DFT results

Task: estimate the HSE06 result for CaLaPd₂As₂ (P3̄m1, #164) (+2.4% uniaxial strain along [11-20]) (remark: doubtful).
Answer: strain energy 4.155 meV/atom

Task: estimate the MACE-MPA-0 (machine-learned potential) result for PdPtAgGa (I4/mmm, #139) (+1% biaxial strain in the (001) plane).
Answer: strain energy 0.904 meV/atom and ⟨σ∥⟩ (tension positive) 0.911 GPa

Task: estimate the SevenNet-l3i5+D3(BJ) (machine-learned potential) result for Bi4As2Se3 (P-3m1) (-2% uniaxial strain along [1-100]).
Answer: strain energy 1.534 meV/atom and applied uniaxial stress (σ > 0 for tension) -0.890 GPa

Q: What does HSE06 give for Pt₂Au₃ (R3̄m, #166) (+2% biaxial strain in the (0001) plane) (remark: doubtful)?
A: The strain energy is 12.14 meV/atom.

Task: estimate the CHGNet 0.3.0 (machine-learned potential) result for IrAg₇ (Fm3̄m, #225) (-1.5% biaxial strain in the (001) plane).
Answer: strain energy 2.055 meV/atom and ⟨σ∥⟩ (tension positive) -1.268 GPa

Task: estimate the rev-vdW-DF2 result for InGeTe₂ (R3̄m, #166) (-1.5% biaxial strain in the (0001) plane) (remark: doubtful).
Answer: strain energy 2.457 meV/atom

Q: What does PBEsol give for K₂Ba₂BiSb (P4̄m2, #115) (-2.25% biaxial strain in the (100) plane)?
A: The strain energy is 5.036 meV/atom and the ⟨σ∥⟩ (tension positive) is -0.796 GPa.

Task: estimate the PET-OMat-S+D3(BJ) (machine-learned potential) result for LiCuHfBr₆ (R3, #146) (+0.75% shear strain between [1-100] and [0001]).
Answer: strain energy 0.031 meV/atom and shear stress 0.047 GPa

Task: estimate the r2SCAN+D3(BJ) result for Ga₂AlP₂As (P3m1, #156) (+1.2% biaxial strain in the (0001) plane).
Answer: strain energy 3.598 meV/atom and ⟨σ∥⟩ (tension positive) 2.270 GPa

Task: estimate the rMS-RPBEl result for Ag2InBS4 (I-4) (+2% biaxial strain in the (001) plane).
Answer: strain energy 3.035 meV/atom and ⟨σ∥⟩ (tension positive) 1.204 GPa

Q: What does PBEsol give for brownmillerite barium indium oxide (-1% biaxial strain in the (001) plane)?
A: The strain energy is 1.930 meV/atom and the ⟨σ∥⟩ (tension positive) is -1.867 GPa.

Q: What does r²SCAN give for Al3BN4 (P-43m) (-0.5% biaxial strain in the (110) plane)?
A: The strain energy is 0.790 meV/atom and the ⟨σ∥⟩ (tension positive) is -2.763 GPa.

Q: What does WC give for tungsten dinitride (WN₂) (P6̄m2, #187) (+1.2% biaxial strain in the (10-10) plane)?
A: The strain energy is 7.200 meV/atom and the ⟨σ∥⟩ (tension positive) is 10.10 GPa.

Q: What does PET-OMat-S (machine-learned potential) give for Zn₂AlBiO₆ (R3, #146) (-3% biaxial strain in the (11-20) plane)?
A: The strain energy is 16.06 meV/atom and the ⟨σ∥⟩ (tension positive) is -7.949 GPa.

Task: estimate the PBEsol result for MgB₂GeO₆ (R3̄, #148) (+3% biaxial strain in the (11-20) plane).
Answer: strain energy 14.85 meV/atom and ⟨σ∥⟩ (tension positive) 8.500 GPa

Task: estimate the Stillinger-Weber (force field) result for CdHgZn₂Se₄ (Cm, #8) (+2% uniaxial strain along [100], other dimensions held).
Answer: strain energy 3.186 meV/atom and applied uniaxial stress (σ > 0 for tension) 1.970 GPa

Q: What does BLYP give for MgCdS₂ (P4̄m2, #115) (-1.2% biaxial strain in the (001) plane)?
A: The strain energy is 1.390 meV/atom and the ⟨σ∥⟩ (tension positive) is -0.658 GPa.

Task: estimate the SevenNet-0+D3(BJ) (machine-learned potential) result for spinel ZnGa2O4 (Fd-3m) (-1.5% uniaxial strain along [110]).
Answer: strain energy 1.381 meV/atom and applied uniaxial stress (σ > 0 for tension) -2.797 GPa

Task: estimate the LDA result for LiCaCoH₆ (F4̄3m, #216) (-1% biaxial strain in the (110) plane).
Answer: strain energy 0.676 meV/atom and ⟨σ∥⟩ (tension positive) -1.100 GPa

Task: estimate the SevenNet-l3i5 (machine-learned potential) result for ZrNi₂Si₂ (I4/mmm, #139) (-1.2% biaxial strain in the (001) plane).
Answer: strain energy 2.586 meV/atom and ⟨σ∥⟩ (tension positive) -2.561 GPa

Task: estimate the LDA result for Zn₂SSe (P3m1, #156) (+0.75% uniaxial strain along [0001]).
Answer: strain energy 0.358 meV/atom and applied uniaxial stress (σ > 0 for tension) 0.980 GPa

Q: What does PET-MAD-S 1.6 (machine-learned potential) give for CaMgAu₂ (P4/mmm, #123) (+2.4% shear strain between [100] and [001])?
A: The strain energy is 1.160 meV/atom and the shear stress is 0.754 GPa.

Q: What does PBEsol give for RbYS₂ (P6₃/mmc, #194) (+2.25% biaxial strain in the (10-10) plane)?
A: The strain energy is 7.437 meV/atom and the ⟨σ∥⟩ (tension positive) is 1.944 GPa.

Task: estimate the PBEsol result for B1 baria (-0.5% biaxial strain in the (001) plane).
Answer: strain energy 0.590 meV/atom and ⟨σ∥⟩ (tension positive) -0.789 GPa